Within rev-vdW-DF2, an AP-stacked CdI2-type ZnBr2-on-ZrS2 bilayer in the AbC BaC registry (sites lettered from the bottom, anions in capitals, strained to a common lattice) (remark: not checked against measurements) is found to have a calculated band gap of 1.20 eV.
An O atom (bonded to 2 Ga and 1 Zn; 3.42 Å from the defect) at an O vacancy (charge +2; the missing O was bonded to 1 In, 2 Ga and 1 Zn; nearest metals Ga at 1.9 Å, Zn at 2.2 Å, In at 2.3 Å, Ga at 2.4 Å and Ga at 3.5 Å) in a-InGaZnO (In:Ga:Zn = 1:4:1) was studied in r²SCAN (remark: such values missed their lab check; a learned potential made the glass; includes a lasting rearrangement of the glass), where its quadrupole coupling C_Q of ¹⁷O equals 3.83 MHz and its field-gradient asymmetry η equals 0.74.
Within r²SCAN, oxygen vacancy with incorporated hydrogen near the interface between amorphous La2O3 and the amorphous SiO2 beneath it (0.5 Å into the amorphous La2O3 from interface 1) (remark: one site in one model; not checked against measurements) is found to have a binding energy (positive if bound) relative to a free H atom (charge +1 before and after) of 3.83 eV and a binding energy (positive if bound) relative to a free H atom (Fermi level at mid-gap of amorphous La2O3) of 3.56 eV.
Within optB88-vdW//rev-vdW-DF2, CH2OH* on C6H6-precovered Mo(110), 1.7 C6H6 nm⁻² (1.75 nm² cell) (remark: the same calculation in rev-vdW-DF2 missed its lab check on clean surfaces) is found to have a formation energy (against CH4(g), H2O(g) and H2(g)) of 0.54 eV.
La_Zr–N_O in HZO (space group Pc) (polar orthorhombic phase, Hf and Zr in alternate (001) planes, charge 0, on the O site with 2 Zr at 2.04 to 2.16 Å and 1 Hf at 2.13 Å) was studied in r²SCAN (remark: such values missed their lab check), where its initial-state O 1s binding-energy shift from the perfect crystal (mean over 2 atoms 3.1 Å from the defect's centre) equals -0.18 eV, its initial-state O 1s binding-energy shift from the perfect crystal (one atom 3.4 Å from the defect's centre, the lower in value of 2 sorts there) equals -0.37 eV, its initial-state O 1s binding-energy shift from the perfect crystal (one atom 3.4 Å from the defect's centre, the higher in value of 2 sorts there) equals -0.23 eV, its initial-state O 1s binding-energy shift from the perfect crystal (one atom 3.7 Å from the defect's centre) equals -0.19 eV and its initial-state O 1s binding-energy shift from the perfect crystal (one atom 4.5 Å from the defect's centre) equals 0.28 eV.
An In atom (bonded to 5 O; to 6 O without the defect; 2.02 Å from the defect) at an O vacancy holding one H (charge -1; as H on metal; the missing O was bonded to 1 In, 1 Ga and 1 Zn; nearest metals Zn at 1.5 Å, Ga at 1.8 Å, In at 2.0 Å, Ga at 2.7 Å and Zn at 3.5 Å) in a-InGaZnO (In:Ga:Zn = 2:1:1) was studied in HSE06 on r²SCAN geometries (remark: such values missed their lab check, which had only other elements; a learned potential made the glass; the structure isn't a minimum in HSE06; it may ionize in a larger cell; metals trap two of the electrons, and in HSE06 such forms are almost never as stable as charge +1; the sign means little, as η is near 1), where its quadrupole coupling C_Q of ¹¹⁵In equals -225 MHz.
Be_Al–V_N in aluminum nitride (charge -1, spin 1/2, about Cs symmetry, nucleus: Al with 3 N at 1.92 to 1.96 Å, 2.98 Å from the atom with the most spin, mean of 2 alike) was studied in HSE (remark: the isotropic part lacks core polarization), where its isotropic ²⁷Al hyperfine coupling a equals 85.2 MHz and its axial ²⁷Al hyperfine coupling b (A∥ = a + 2b) equals 14.1 MHz.
Within r²SCAN, ZB GaN containing 25% chromium (cation basis) (stress-free, one quasi-random Ga36Cr12N48 cell) (remark: the same calculation in HSE06 missed its lab check) is found to have a calculated band gap (counting any defect levels) of 0.15 eV.
Within RPBE + harmonic transition-state theory on rescaled rev-vdW-DF2 geometries and vibrations, hydrogen outdiffusion at the ruthenium (10-10) surface (the most weakly bound atom of an adsorbed layer of 14.4 H atoms/nm² (10 per cell), with the others left on the surface, from its most stable site up to 2.15 Å deep to that on the surface, no tunneling) (remark: not checked against measurements; the saddle leads to a state with another adatom moved) is found to have a log10 of the rate constant in s⁻¹ (200 °C) of 8.4, a log10 of the rate constant in s⁻¹ (300 °C) of 9.3 and a log10 of the rate constant in s⁻¹ (400 °C) of 9.8.
the fluorine adatom defect on an unsupported 2H-WSe2 monolayer with 4% in-plane biaxial tensile strain was studied in r²SCAN+rVV10 (remark: not checked against measurements), where its formation energy when neutral (from F2 gas) equals -0.72 eV.
gaseous BCl2(AsH3) (name: (arsine)dichloroboron) was studied in binary-encounter-Bethe (BEB) theory on G0W0 levels//ωB97X-D3(BJ) (remark: not checked against measurements), where its total electron-impact ionization cross section at 8 eV equals 0.290 Å², its total electron-impact ionization cross section at 10 eV equals 0.693 Å², its total electron-impact ionization cross section at 12 eV equals 1.28 Å², its total electron-impact ionization cross section at 15 eV equals 3.14 Å², its total electron-impact ionization cross section at 20 eV equals 6.80 Å² and its total electron-impact ionization cross section at 30 eV equals 11.4 Å².
the reaction Zr(N(CH3)2)(Cp)* → Zr(Cp)* + N(CH3)2* on Al-terminated D023-ZrAl3(110) was studied in harmonic transition-state theory on rev-vdW-DF2 (remark: this method missed its lab check on barriers; the barrier may be too low, as DFT didn't follow the whole path), where its log10 of the forward rate constant in s⁻¹ (200 °C) equals 2.5, its log10 of the forward rate constant in s⁻¹ (300 °C) equals 4.4, its log10 of the forward rate constant in s⁻¹ (400 °C) equals 5.7 and its log10 of the backward rate constant in s⁻¹ (300 °C, per site at unit coverages) equals 1.1.